Calculated properties

| crystal | space group | functional | result |
|---|---|---|---|
| triclinic ordered VI0.5Br2.5 | P1 | r2SCAN+U+rVV10 | absolute value of the spin moment μS at the V site (SOC included) 1.81 μB |
| monoclinic LiY2OsO6 | P21/c | r2SCAN | avg. Bader charge (Li) 0.90 e; avg. Bader charge (Y) 2.25 e; avg. Bader charge (Os) 2.25 e; avg. Bader charge (O) -1.28 e |